We ran HSE06 hybrid DFT on SrFe2ZrO6 [Pmn21] (remark: not the ground state; doubtful: it includes the strain energy of another functional's geometry) and found that its enthalpy of formation is -2.44 eV atom⁻¹. We ran optB88-vdW on a neutral Ag monovacancy (V$_\text{Ag}$) in a sheet of AgBrCl (36-atom supercell) (remark: doubtful) and found that its electron work function is 6.31 eV. When a neutral Si monovacancy (V$_\text{Si}$) in Cu$_2$In$_2$S$_6$Si [#9] (44-atom cell, chemical potentials of the pure elements) is calculated with r2SCAN+rVV10, the ΔE$_f$ is 3.53 eV. We ran MS0 on As incorporated on the Sb sublattice (As$_\text{Sb}$) in A15 SbV$_3$ (substituted fraction x = 1/8) and found that its near-Fermi-level density of states (DOS, window half-width ≈ 0.4 eV) is 0.617 states/eV per atom.